Compound, Symmetry, Method, Im(ñ) of the film at 532 nm, 532 nm refractive index (RI) of the film
N2NbO4TaTi, "P-1, no. 2", "r2SCAN with the gap of HSE06, with independent particles", 0.00, 2.88
russellite bismuth tungstate, -, "r2SCAN with the gap of HSE06, with independent particles", 0.00, 2.45